DFT results

Σ99 (771)[1-10] symmetric tilt grain boundary in fcc Cu, pulled along its normal at 0 K with the lateral lattice held, 66-site bicrystal 2.5 Å across at its narrowest with boundaries 12 Å apart, 450 eV cutoff | DFT-PBEsol (remark: not checked against measurements; a lower structure of the boundary exists) | last normal stress before it first gives way 9.9 GPa